Simulation summary

Task: estimate the r2SCAN+rVV10 result for a (010)-oriented surface of orpiment (arsenic trisulfide).
Answer: ionisation energy 6.03 eV

Q: What does r2SCAN+U give for Ba3 Cu3 In1 O12 Sc3 (I222, #23)?
A: The formation enthalpy is -2.64 eV atom⁻¹.

Q: What does r2SCAN+rVV10 give for La4 Rh1 Te3 (P2/c, #13)?
A: The G-modulus is 24 GPa and the Young modulus is 61 GPa.

Task: estimate the r2SCAN result for Bi1 O7 W2 (P2/c, #13).
Answer: B<sub>0</sub> 102 GPa